[r2SCAN] amorphous form of Ga2O3, Ga atom (bonded to 4 O; 3.06 Å from the defect) at interstitial H (charge +1; as a hydroxyl; nearest metals Ga at 2.4 Å, Ga at 2.5 Å, Ga at 3.0 Å, Ga at 3.1 Å and Ga at 3.2 Å) (remark: not checked against measurements; a learned potential made the glass; without the cell's charged background, about 0.2 eV higher per unit of positive charge; with the core hole its sign may differ): initial-state contribution to the Ga 1s binding energy shift from the average over Ga atoms in the defect-free film = -0.17 eV, ΔEB(Ga 1s, initial state) with respect to the same site in the defect-free cell = 0.10 eV
[HSE06 on r2SCAN geometries] amorphous form of InGaZnO4, Zn atom (bonded to 4 O; to 5 O without the defect; 3.46 Å from the defect) at an O vacancy with one H 2.7 Å away (charge -1; as H on metal; the missing O was bonded to 1 In and 2 Zn; the metals nearest to the vacant site are Zn at 1.2 Å, Zn at 1.8 Å, In at 2.3 Å, Ga at 2.9 Å and Ga at 2.9 Å) (remark: such values missed their lab check; a learned potential made the glass; metals trap two of the electrons, and in HSE06 such forms are almost never as stable as charge +1; the sign means little, as η is near 1): nuclear quadrupole coupling constant C_Q of ⁶⁷Zn = -26.7 MHz
[HSE06] N vacancy with added S near the interface of Si3N4 on the polar faces of GaN, 1.4 Å from the Si3N4/Ga-face GaN(0001) interface (interface 1), on the GaN side (remark: one site in one model; not checked against measurements): passivation reaction energy (negative if exothermic) exchanging atoms with orthorhombic S8 (Fermi level at mid-gap of GaN) = -1.75 eV, passivation reaction energy (negative if exothermic) from H2S, releasing H2 (Fermi level at mid-gap of GaN) = -1.33 eV
[r2SCAN] bixbyite In2O3 [Ia-3], W on In's site next to interstitial O, charge +1, C1 symmetry, atom: the defect's O, with 1 W, 2 In and 4 O as neighbours: largest principal self-force constant with all other atoms frozen = 33.5 eV/Å², on-site force constant along the intermediate principal axis (all other atoms fixed) = 15.0 eV/Å², minimum principal value of the onsite force-constant tensor Φii (all other atoms clamped) = 4.80 eV/Å²
[B3LYP-D4/C-PCM with 12 explicit outer waters] [Zn(C6H12NO4)(H2O)2]⁺ in aqueous solution, octahedral, singlet, ligand bound by 2 alcohol OH, 1 amine N and 1 carboxyl O, protonated at coordinated alcohol O ×2; ligand, in any protonation state: bicinate: average bond distance between Zn and the carboxyl O of the ligand = 2.112 Å, average zinc–alcohol OH bond length = 2.186 Å, mean length of the Zn–N bonds to the ligand's amine donors = 2.180 Å, mean Zn–O(H2O) bond length = 2.106 Å, number of H-bonds donated by the solute to the outer waters = 6, number of H-bonds accepted by the solute from the outer waters = 5
[HSE06] beta-Si3N4 [P63/m], C on Si's site next to Hf on Si's site, charge +1, spin 1/2, about C1 symmetry, nucleus: N with 2 Si at 1.70 to 1.71 Å and 1 Hf at 1.99 Å, 2.67 Å from the atom with the most spin: ¹⁴N A-tensor eigenvalue of smallest magnitude = 3.91 MHz, intermediate-magnitude principal value of the ¹⁴N hyperfine tensor = 4.00 MHz, principal ¹⁴N hyperfine coupling constant of largest magnitude = 23.3 MHz, part of the ¹⁴N hyperfine constant a_iso due to core-electron spin polarization = -6.25 MHz
[G0W0@ωB97X-D3(BJ)//ωB97X-D3(BJ)] gaseous GeMe2(NMe2), name: (dimethylamido)dimethylgermanium (remark: not checked against measurements): binding energy of occupied level 13, counted from the highest, with levels of like energy grouped = 15.4 eV, binding energy of occupied level 14, counted from the highest, with levels of like energy grouped = 16.7 eV, binding energy of occupied level 15, counted from the highest, with levels of like energy grouped = 20.2 eV, binding energy of occupied level 16, counted from the highest, with levels of like energy grouped = 21.9 eV, binding energy of occupied level 17, counted from the highest, with levels of like energy grouped = 22.5 eV, binding energy of occupied level 18, counted from the highest, with levels of like energy grouped = 22.8 eV
[optB88-vdW//rev-vdW-DF2] the reaction N2O* → NO* + N* on Ru(0001) precovered with 3.1 Me-amd per nm², 1.59 nm² cell, Me-amd: N,N'-dimethylacetamidinate (remark: the same calculation in rev-vdW-DF2 missed its lab check on clean surfaces' barriers): intrinsic activation energy of the surface step, from the adsorbed reactant = 0.18 eV, transition-state energy relative to the gas-phase reactant = -1.03 eV